First-principles data

HgAs2O6 (P-31m, trigonal), temperature: 300, grain: 50, mass of: Hg, mass: 24.0 by Boltzmann equation in PET-MAD, on a structure that the potential relaxed and DFT didn't, with Hg's mass set to 24 → average lattice thermal conductivity at 300 K from the Boltzmann transport equation (machine-learned potential, mass of one element changed) 13.80 W/(m K), maximum directional κ_lat at T = 300 K from the phonon BTE with an ML potential and an artificial mass for one element 17.95 W/(m K), lowest directional κL at 300 K from the phonon Boltzmann transport equation using a machine-learning interatomic potential, with one element's mass modified 5.50 W/(m K), ratio of maximum to minimum directional lattice thermal conductivity at 300 K from the Boltzmann transport equation with a machine learning potential and a modified atomic mass for one element 3.27, directionally averaged lattice thermal conductivity of the isotopically pure crystal at 300 K from the Boltzmann transport equation using a machine-learned interatomic potential, with a modified mass for one element 13.81 W/(m K), mean relative phonon linewidth at 300 K (BTE, machine-learning potential, one element's mass changed) 1.28 %
KAgAl2O4 (P-3m1, trigonal), temperature: 300, mass of: K, mass: 23.0 by Boltzmann equation in PET-MAD, on a structure that the potential relaxed and DFT didn't, with K's mass set to 23 → average lattice thermal conductivity at 300 K from the Boltzmann transport equation (machine-learned potential, mass of one element changed) 22.72 W/(m K), maximum directional κ_lat at T = 300 K from the phonon BTE with an ML potential and an artificial mass for one element 28.81 W/(m K), lowest directional κL at 300 K from the phonon Boltzmann transport equation using a machine-learning interatomic potential, with one element's mass modified 10.55 W/(m K), ratio of maximum to minimum directional lattice thermal conductivity at 300 K from the Boltzmann transport equation with a machine learning potential and a modified atomic mass for one element 2.73, directionally averaged lattice thermal conductivity of the isotopically pure crystal at 300 K from the Boltzmann transport equation using a machine-learned interatomic potential, with a modified mass for one element 23.37 W/(m K), mean relative phonon linewidth at 300 K (BTE, machine-learning potential, one element's mass changed) 1.11 %
CuCdSi3Sb5 (P1), temperature: 300, mass of: Sb, mass: 75.0 by Boltzmann equation in PET-MAD, on a structure that the potential relaxed and DFT didn't, with Sb's mass set to 75 → average lattice thermal conductivity at 300 K from the Boltzmann transport equation (machine-learned potential, mass of one element changed) 7.84 W/(m K), maximum directional κ_lat at T = 300 K from the phonon BTE with an ML potential and an artificial mass for one element 8.14 W/(m K), lowest directional κL at 300 K from the phonon Boltzmann transport equation using a machine-learning interatomic potential, with one element's mass modified 7.41 W/(m K), ratio of maximum to minimum directional lattice thermal conductivity at 300 K from the Boltzmann transport equation with a machine learning potential and a modified atomic mass for one element 1.10, directionally averaged lattice thermal conductivity of the isotopically pure crystal at 300 K from the Boltzmann transport equation using a machine-learned interatomic potential, with a modified mass for one element 7.97 W/(m K), mean relative phonon linewidth at 300 K (BTE, machine-learning potential, one element's mass changed) 0.76 %
CaHfO3 (Pnma, orthorhombic), temperature: 300, mass of: Ca, mass: 87.6 by Boltzmann equation in PET-MAD, on a structure that the potential relaxed and DFT didn't, with Ca's mass set to 87.6 → average lattice thermal conductivity at 300 K from the Boltzmann transport equation (machine-learned potential, mass of one element changed) 4.98 W/(m K), maximum directional κ_lat at T = 300 K from the phonon BTE with an ML potential and an artificial mass for one element 5.34 W/(m K), lowest directional κL at 300 K from the phonon Boltzmann transport equation using a machine-learning interatomic potential, with one element's mass modified 4.48 W/(m K), ratio of maximum to minimum directional lattice thermal conductivity at 300 K from the Boltzmann transport equation with a machine learning potential and a modified atomic mass for one element 1.19, directionally averaged lattice thermal conductivity of the isotopically pure crystal at 300 K from the Boltzmann transport equation using a machine-learned interatomic potential, with a modified mass for one element 5.00 W/(m K), mean relative phonon linewidth at 300 K (BTE, machine-learning potential, one element's mass changed) 2.42 %
CdAsP (P41212, tetragonal), temperature: 300, mass of: As, mass: 121.8 by Boltzmann equation in PET-MAD, on a structure that the potential relaxed and DFT didn't, with As's mass set to 121.8 → average lattice thermal conductivity at 300 K from the Boltzmann transport equation (machine-learned potential, mass of one element changed) 4.17 W/(m K), maximum directional κ_lat at T = 300 K from the phonon BTE with an ML potential and an artificial mass for one element 4.47 W/(m K), lowest directional κL at 300 K from the phonon Boltzmann transport equation using a machine-learning interatomic potential, with one element's mass modified 3.58 W/(m K), ratio of maximum to minimum directional lattice thermal conductivity at 300 K from the Boltzmann transport equation with a machine learning potential and a modified atomic mass for one element 1.25, directionally averaged lattice thermal conductivity of the isotopically pure crystal at 300 K from the Boltzmann transport equation using a machine-learned interatomic potential, with a modified mass for one element 4.20 W/(m K), mean relative phonon linewidth at 300 K (BTE, machine-learning potential, one element's mass changed) 1.17 %
Li3Y3Mo2O12 (Ia-3d), temperature: 300, mass of: Y, mass: 175.0 by Boltzmann equation in PET-MAD, on a structure that the potential relaxed and DFT didn't, with Y's mass set to 175 → average lattice thermal conductivity at 300 K from the Boltzmann transport equation (machine-learned potential, mass of one element changed) 2.97 W/(m K), maximum directional κ_lat at T = 300 K from the phonon BTE with an ML potential and an artificial mass for one element 2.97 W/(m K), lowest directional κL at 300 K from the phonon Boltzmann transport equation using a machine-learning interatomic potential, with one element's mass modified 2.97 W/(m K), ratio of maximum to minimum directional lattice thermal conductivity at 300 K from the Boltzmann transport equation with a machine learning potential and a modified atomic mass for one element 1.00, directionally averaged lattice thermal conductivity of the isotopically pure crystal at 300 K from the Boltzmann transport equation using a machine-learned interatomic potential, with a modified mass for one element 2.98 W/(m K), mean relative phonon linewidth at 300 K (BTE, machine-learning potential, one element's mass changed) 4.33 %
CsCu3In6SiTe13 (R3), temperature: 300, mass of: Cs, mass: 204.4 by Boltzmann equation in PET-MAD, on a structure that the potential relaxed and DFT didn't, with Cs's mass set to 204.4 → average lattice thermal conductivity at 300 K from the Boltzmann transport equation (machine-learned potential, mass of one element changed) 0.94 W/(m K), maximum directional κ_lat at T = 300 K from the phonon BTE with an ML potential and an artificial mass for one element 0.96 W/(m K), lowest directional κL at 300 K from the phonon Boltzmann transport equation using a machine-learning interatomic potential, with one element's mass modified 0.90 W/(m K), ratio of maximum to minimum directional lattice thermal conductivity at 300 K from the Boltzmann transport equation with a machine learning potential and a modified atomic mass for one element 1.07, directionally averaged lattice thermal conductivity of the isotopically pure crystal at 300 K from the Boltzmann transport equation using a machine-learned interatomic potential, with a modified mass for one element 0.94 W/(m K), mean relative phonon linewidth at 300 K (BTE, machine-learning potential, one element's mass changed) 1.66 %
SrZn2P2 (P-3m1, trigonal), temperature: 300, mass of: Sr, mass: 40.1 by Boltzmann equation in PET-MAD, on a structure that the potential relaxed and DFT didn't, with Sr's mass set to 40.1 → average lattice thermal conductivity at 300 K from the Boltzmann transport equation (machine-learned potential, mass of one element changed) 6.68 W/(m K), maximum directional κ_lat at T = 300 K from the phonon BTE with an ML potential and an artificial mass for one element 7.22 W/(m K), lowest directional κL at 300 K from the phonon Boltzmann transport equation using a machine-learning interatomic potential, with one element's mass modified 5.61 W/(m K), ratio of maximum to minimum directional lattice thermal conductivity at 300 K from the Boltzmann transport equation with a machine learning potential and a modified atomic mass for one element 1.29, directionally averaged lattice thermal conductivity of the isotopically pure crystal at 300 K from the Boltzmann transport equation using a machine-learned interatomic potential, with a modified mass for one element 6.92 W/(m K), mean relative phonon linewidth at 300 K (BTE, machine-learning potential, one element's mass changed) 2.03 %